{"compound": "AuLa", "space_group": "Pnma, No. 62", "method": "DFT (PBEsol)", "electron-phonon resistivity at 300 K along the direction of highest conductivity [μΩ cm]": 58.20, "electrical resistivity anisotropy ratio (max/min)": 1.36, "electron-phonon resistivity at 77 K in the Ziman approximation [μΩ cm]": 14.24, "phonon-limited TCR at 300 K [% per K]": 0.34, "Drude transport lifetime τtr at T = 300 K [fs]": 10.7, "unscreened plasma energy ħω_p calculated with the PBEsol functional [eV]": 2.64}
{"compound": "CsCu2RbSe2", "space_group": "P2_1/m, No. 11", "method": "r2SCAN+rVV10", "magnetization M [μB/atom]": 0.0}